Computed values

KAg2SbSe4 [No. 121] (-1% biaxial strain parallel to (100)) was studied in MACE-MPA-0 (machine-learned potential), where its volume per atom equals 30.7 Å³/atom.

Within PET-MAD-S 1.6+D3(BJ) (machine-learned potential), LaFClI [R3m] (+0.75% biaxial strain in the (0001) plane) is found to have a volume per atom of 27.8 Å³/atom.

LuInV2O8 [I-4] was studied in PBEsol, where its transverse wave speed cT in a polycrystalline solid equals 2.771 km/s and its elastic Debye temperature θD equals 417.0 K.

Within r2SCAN, TiCoBi [No. 216] is found to have an elastic constant C44 of 50.43 GPa, a VRH Poisson's ratio of 0.302, a polycrystalline longitudinal sound velocity of 4.735 km/s, a transverse wave speed cT in a polycrystalline solid of 2.521 km/s and an elastic Debye temperature θD of 320.5 K.